Computed values

r2SCAN ΔSCF predicts that V_Te in zinc-blende cadmium telluride in F-43m, no. 216 (charge 0, atom: Cd with 3 Te at 2.76 to 2.77 Å, 3.4 Å from the defect) (remark: such values missed their lab check, which had only other elements) has a core-level Cd 3d binding-energy shift (relative to the perfect crystal) of 0.46 eV, an initial-state part of the Cd 3d shift (relative to the perfect crystal) of 0.41 eV and a final-state (screening) part of the Cd 3d shift (relative to the perfect crystal) of 0.05 eV.